First-principles data

At the r2SCAN+rVV10 level, a single Mg atom adsorbed on Mo(211) (remark: this method missed its lab check on metal adatoms; the slab's magnetism may be an artefact) shows an energy change on adsorbing an isolated atom on the surface (negative if bound) of -2.680 eV.

At the RPBE level, a single W adatom on Al(111) with Ge in a quarter of its top layer (remark: the same calculation in r2SCAN+rVV10 missed its lab check on metal adatoms; the adatom is metastable, as it's lower once it enters or rearranges the surface; functionals disagree on its spin; the added element's arrangement is assumed) shows an energy change on adsorbing an isolated atom on the surface (negative if bound) of -3.922 eV.

At the r2SCAN+rVV10 level, a single Mg adatom on Si(100)-(2×1), with one OH and one H on each dimer, and every OH on the same side of the row (remark: this method missed its lab check on metal adatoms; the adatom is only metastable, as it can react with the surface; may depend on the cell and k-mesh) shows an energy change on adsorbing an isolated atom on the surface (negative if bound) of -0.883 eV.

At the RPBE level, a single B atom adsorbed on Cu(100) (remark: not checked against measurements) shows an energy change on adsorbing an isolated atom on the surface (negative if bound) of -4.987 eV.